DFT results

At the PET-MAD-S 1.6 (machine-learned potential) level, ordered ZnTe0.6Se0.4 (C2) shows a formation energy per atom of -0.69 eV per atom.

According to N12, a two-dimensional (2D) nanosheet of Ga6Te4SeS (Cm) (1 layer) (remark: doubtful: it includes the strain energy of another functional's geometry) has a formation energy per atom of -0.42 eV per atom.

According to DFT-PBEsol, Zn2Cu4Ge2S4Te3Se (P1) has a formation energy per atom of -0.31 eV per atom.

At the PET-MAD-S 1.6 (machine-learned potential) level, Cd3PbSe2S2 (Cm) shows a formation energy per atom of -0.71 eV per atom.

According to r²SCAN+rVV10, Ni2Pt2Fe (R3m) (remark: doubtful: it includes the strain energy of another functional's geometry) has a formation energy per atom of -0.09 eV per atom.

At the vdW-DF-cx level, TaMoRh8 (Cmmm) shows a formation energy per atom of -0.15 eV per atom.

At the rev-vdW-DF2 level, Ag4ScY (Cmmm) (remark: doubtful: it includes the strain energy of another functional's geometry) shows a formation energy per atom of -0.33 eV per atom.

According to DFT (r2SCAN), Co3CuAu4In4 (P2/m) has a formation energy per atom of 0.00 eV per atom.

According to DFT (r2SCAN), NiMn3Se6 (R-3) (remark: doubtful: it includes the strain energy of another functional's geometry) has a formation energy per atom of -0.60 eV per atom.

According to rVV10, Mn2NbS6 (C2/m) has a formation energy per atom of -0.84 eV per atom.

At the DFT-PBEsol level, HgCd2Te3 (Imm2) shows a formation energy per atom of -0.30 eV per atom.

According to SOGGA, Al2Ga5InN2P6 (Cm) (remark: doubtful: it includes the strain energy of another functional's geometry) has a formation energy per atom of -0.22 eV per atom.

At the MACE-MPA-0 (machine-learned potential) level, Bi4Y5Sb (Immm) shows a formation energy per atom of -0.96 eV per atom.

At the DFT (LDA) level, AuCs5As2 (R-3m) (remark: doubtful: it includes the strain energy of another functional's geometry) shows a formation energy per atom of -0.46 eV per atom.

At the DFT (LDA) level, Mo2Zn3O9 (P2_1/m) (remark: doubtful: it includes the strain energy of another functional's geometry) shows a formation energy per atom of -2.13 eV per atom.

At the DFT (r2SCAN) level, SnInTa6 (Pm-3) shows a formation energy per atom of 0.00 eV per atom.

According to DFT-PBEsol, Zn2Rh4Sr3 (C2/m) has a formation energy per atom of -0.30 eV per atom.

At the DFT-PBEsol level, Zn2InSc3N2 (Amm2) shows a formation energy per atom of -0.93 eV per atom.

According to hybrid DFT (HSE06), AgPdSrAs2 (P4/nmm) (remark: doubtful: it includes the strain energy of another functional's geometry) has a formation energy per atom of -0.74 eV per atom.

At the DFT (LDA) level, In3Te (R-3m) (remark: doubtful: it includes the strain energy of another functional's geometry) shows a formation energy per atom of -0.09 eV per atom.

According to MACE-MPA-0 (machine-learned potential), Ga3MnLa3Ge2 (P-62m) (remark: not the ground state) has a formation energy per atom of -0.59 eV per atom.

According to DFT (r2SCAN), Ru3Ni5 (Amm2) has a formation energy per atom of 0.15 eV per atom.

At the DFT (r2SCAN) level, Al2Ga3P2As3 (Cm) shows a formation energy per atom of -0.56 eV per atom.

According to vdW-DF3-opt2, Al2Cu4Y (I4/mmm) (remark: doubtful: it includes the strain energy of another functional's geometry) has a formation energy per atom of -0.37 eV per atom.

At the DFT (LDA) level, Ga3N2P (Cmc2_1) (remark: doubtful: it includes the strain energy of another functional's geometry) shows a formation energy per atom of -0.49 eV per atom.

According to hybrid DFT (HSE06), BiPd8Sr4Sb3 (Fmm2) (remark: doubtful: it includes the strain energy of another functional's geometry) has a formation energy per atom of -0.91 eV per atom.

According to hybrid DFT (HSE06), Cu4MoTaTi6 (I4/mmm) has a formation energy per atom of 0.05 eV per atom.

According to MACE-MPA-0 (machine-learned potential), lanthanum dititanate (C2/m) has a formation energy per atom of -3.48 eV per atom.

According to optB86b-vdW, Mn3WTi2 (P4/mmm) (remark: doubtful: it includes the strain energy of another functional's geometry) has a formation energy per atom of -0.28 eV per atom.

At the vdW-DF-C09 level, In2Au3Pd2 (C2/m) (remark: doubtful: it includes the strain energy of another functional's geometry) shows a formation energy per atom of -0.30 eV per atom.

At the hybrid DFT (HSE06) level, SnFeOsZr (P-43m) shows a formation energy per atom of -0.14 eV per atom.

According to DFT (r2SCAN), Hf6CN (P-31c) has a formation energy per atom of -0.77 eV per atom.